* GaIn3P2As2 [Cm, no. 8], biaxially strained by +3% in the (001) plane: PET-OMAD-S (machine-learned potential) ΔE vs. the undeformed cell 13.89 meV per atom, avg. in-plane stress (+ = tension) 2.811 GPa
* WTiHf2Si4 [Pmmm, no. 47], under 12 GPa pressure: r²SCAN unit-cell edge length a 3.609 angstrom, b 4.397 angstrom, lattice parameter c 7.408 angstrom, crystal density 9.902 g cm⁻³, nearest-neighbor distance averaged over all atoms 2.554 angstrom, mean bond length between the W site and its 12 nearest neighbours 2.728 angstrom